Simulation summary

At the revPBE+D3(BJ) level, rhombohedral PbSnPBi [R3m] shows a formation energy per atom of 0.23 eV atom⁻¹.

According to DFT (PBE), IrNiGeSi [Pmn21] has a formation energy per atom of -0.49 eV atom⁻¹.

According to PBE+D3, orthorhombic NaAuClI [Pmm2] (remark: doubtful: it includes the strain energy of another functional's geometry) has a formation energy per atom of -0.79 eV atom⁻¹.

According to DFT-LDA, monoclinic SnSiGe2O8 [C2/c] (remark: doubtful: it includes the strain energy of another functional's geometry) has a formation energy per atom of -2.24 eV atom⁻¹.

According to MACE-MPA-0 (machine-learned potential), cubic strontium titanium lanthanum oxide (Sr2TiLaO6) [Fm-3m] has a formation energy per atom of -2.93 eV atom⁻¹.

According to PET-MAD-S 1.6 (machine-learned potential), WMoGe2Si2 [P4mm] has a formation energy per atom of -0.16 eV atom⁻¹.

According to DFT-LDA, orthorhombic silver copper antimonide (Ag3Cu3Sb2) [Pmm2] has a formation energy per atom of 0.12 eV atom⁻¹.

According to DFT (PBEsol), cubic HfNiPb intermetallic [F-43m] has a formation energy per atom of -0.39 eV atom⁻¹.